Simulation summary

With r²SCAN molecular dynamics, we obtain for the recoil ejection of S from the surface of initially bare Cu(110), then modified (added S: 16.7 per nm²) (kick along the outward normal to the S atom, which has 4 S-Cu bonds to the surface and is outermost, 0.72 nm² cell at 0 K) (remark: this method missed its lab check on differences between elements' cohesive energies) an energy threshold for recoil-induced ejection (E_thr) of 5.58 eV and a ratio of the recoil energy threshold to the removal energy with atoms held fixed of 1.09. Calculations on the product complex of the gas-phase reaction Mo(N(CH3)2)4 + Si(OH)(NH2)3 → Mo(OSi(NH2)3)(N(CH3)2)3 + HN(CH3)2 (singlet; second reactant: a molecular model of a silanol on nitride; surface modeled: silicon nitride) with ωB97X-D3(BJ) (remark: spin-contaminated) yield a d(H–N) for the bond formed by the reaction of 1.02 Å and a Mayer bond order of the new H–N bond made by the reaction of 0.92. With HSE06 (partly with r²SCAN force constants) + T-matrix and Boltzmann transport, we obtain for C on the O site in alpha-Al2O3 (charge q = 0, 2S = 2, direction-averaged) (remark: the same calculation in r2SCAN missed its lab check; leaves out scattering by the defect's spin or reorientation) a threshold defect concentration (10% decrease in lattice thermal conductivity κ_lat, 300 K) of 1.8e+20 per cm³. Calculations on SiH3CH3 adsorbed on Si-terminated MnP-type RhSi(011) (axes b < a < c) precovered with 4.4 PF3 per nm² (1.58 nm² of surface per periodic cell) with RPBE//rev-vdW-DF2 (remark: the same calculation in rev-vdW-DF2 missed its lab check on clean surfaces) yield an adsorption energy ΔE_ads (exothermic negative) of 0.16 eV. Calculations on the reaction Ru(CH3)Cp(CO)2* → Ru(CH2)Cp(CO)2* + H* on Ru(0001) precovered with 7.5 NH per nm² (1.59 nm² of surface per periodic cell) with harmonic transition-state theory on RPBE//rev-vdW-DF2 (remark: the layer has a lower arrangement that the search missed; may be too fast, as any rise to the separated fragments isn't counted) yield a log10 of the reactive sticking coefficient at 300 °C, neglecting site blocking by the layer of -22.1. Calculations on C on Si's site next to a vacancy of Si in 4H-SiC (P63mc) (on the hexagonal site of Si and the quasi-cubic site of Si, net spin 0 μB at charge 0 and 1 μB at charge -1, in a metastable form at charge -1) with HISS (remark: the spin is unsure; may be a broken-symmetry spin state) yield a configuration-coordinate difference ΔQ between the q = 0 and q = -1 equilibrium geometries of 0.93 amu^½ Å and a ΔR_max between charge states 0 and -1 of 0.13 Å. With GGA-PBEsol, we obtain for the 8-formula-unit BaTiO3 perovskite supercell with 1 C substituted for Ti (R3m, fully optimized at zero pressure, pseudocubic axes ordered a ≤ b ≤ c, single-domain fixed-cell response at 0 K) (remark: the same calculation in r2SCAN+rVV10 missed its lab check; functionals give different forms of the perovskite cell; the cell is polar, so this may be a frozen ferroelectric's response) an average total (electronic + ionic) dielectric constant of 47.1, a total (electronic + ionic) dielectric constant along a of 47.1, a zero-frequency dielectric constant for E ∥ b of 47.1 and a c-axis static dielectric constant of 47.1. With HSE, we obtain for substitutional Se next to substitutional Ge in Si (total magnetic moment 1 μB for q = +1 and 0 μB for q = 0) (remark: such barriers missed their lab check, and real ones can be far lower) a Marcus electron-capture barrier, q = +1 of 0.54 eV.